Simulation summary

[DFT (r2SCAN)] Y6RuIn2 in P31m, Zr substituting for Y (14-fold site), 1 in 18 (remark: doubtful: it includes the strain energy of another functional's geometry): substitution energy = 0.02 eV
[DFT (LDA)] Zr2NiS4 in Cm, (010) surface, 9.1 Å film (remark: doubtful: it includes the strain energy of another functional's geometry): surface energy = 1.22 J/m²
[DFT (r2SCAN)] Ga3NPAs in Imm2, (100) face, slab thickness = 3.7 Å: ionization potential = 4.95 eV
[r2SCAN+rVV10] Co2GaGe2 in P-3m1: density of states within about 0.2 eV of the Fermi level = 0.331 states/eV per atom